Calculated properties

orthorhombic Ca2LaTaN4 (Pmn2_1, #31), p-type transport by HSE06 with spin–orbit coupling -> 300 K Seebeck coefficient when doped to 1e+18 carriers per cubic centimeter 636 μV/K, 300 K Seebeck coefficient when doped to 1e+19 carriers per cubic centimeter 438 μV/K, 300 K Seebeck coefficient when doped to 1e+20 carriers per cubic centimeter 243 μV/K, 300 K Seebeck coefficient when doped to 1e+21 carriers per cubic centimeter 84 μV/K